First-principles data

Compound, Space group, System, Theory, Result
Pd3S, Cmcm, "(010) biaxial strain, ε = -2%", r2SCAN, density of electronic states g(E) within roughly 0.2 eV on either side of the Fermi level 0.317 states/eV per atom; E_strained − E_unstrained 6.616 meV/atom; average in-plane stress (tensile positive) -3.475 GPa
Nb2ReS6, Cm, -, HSE06+D3(BJ), density of electronic states g(E) within roughly 0.2 eV on either side of the Fermi level 0.308 states/eV per atom